Calculated properties

| Formula | Symmetry | System | Functional | Computed energy band gap [eV] |
|---|---|---|---|---|
| CdAlBr4 | P-3, No. 147 | - | hybrid DFT (HSE06) | 3.40 |
| H3B3O3 | R3, No. 146 | - | hybrid DFT (HSE06) | 7.34 |
| L10 FeNi | P4/mmm | - | DFT (r2SCAN) | 0.00 |
| KTiPSe5 | C2/m, No. 12 | - | r2SCAN+rVV10 | 1.05 |
| Ag2ZrBr6 | C2/m, No. 12 | - | r2SCAN+rVV10 | 2.26 |
| Ta2Zn | I4/mmm, No. 139 | spin-restricted | DFT (r2SCAN) | 0.00 |
| IO3 | R-3 | - | hybrid DFT (HSE06) | 1.47 |
| FeSc2Te2 | I-42d, No. 122 | - | DFT (r2SCAN) | 0.00 |
| Ca3IrPt2Sn3 | P-62m, No. 189 | - | DFT (r2SCAN) | 0.00 |
| CdGaSbS | R3m, No. 160 | - | r2SCAN+rVV10 | 0.52 |
| dolomite-type MgCd(CO3)2 | R-3 | - | hybrid DFT (HSE06) | 5.70 |
| Li3NiMnO5 | C2/m, No. 12 | - | r2SCAN+U | 1.07 |